Calculated properties

compound	system	method	remark	core-level Ru 3d5/2 binding energy (from the Fermi level, calibrated to one measured line) [eV]	core-level Ru 3d5/2 binding-energy shift (relative to the substrate's own line) [eV]	initial-state part of the Ru 3d5/2 shift (relative to the substrate's own line) [eV]	final-state (screening) part of the Ru 3d5/2 shift (relative to the substrate's own line) [eV]
bare Ru(0001)	surface Ru atom (bonded to 9 Ru, and to Mo of the adsorbate; level with the adsorbate-free surface's top heavy atom; one of 2 alike) beside intact adsorbed Mo(C6H6)2, coverage 0.99 per nm²	r2SCAN ΔSCF on r2SCAN+rVV10 geometries	its lab check passed, but had no case like this; partly dissociated, with a bond stretched by over 18%; at best metastable, as a reacted form is lower	279.69	-0.30	-0.26	-0.04